Computed values

DFT (r2SCAN) run on CeNiRuGe2 in P4/nmm finished: plasma energy ħω_p = 2.60 eV, r.m.s. Fermi speed = 2.75 ×10⁵ m/s, interconnect figure of merit ρλ = 22.1 ×10⁻¹⁶ Ω m², lowest plasma frequency ωp = 1.52 eV, maximum plasma energy ħω_p = 3.00 eV, product of bulk resistivity and mean free path (ρ0λ) along the optimal axis = 16.8 ×10⁻¹⁶ Ω m²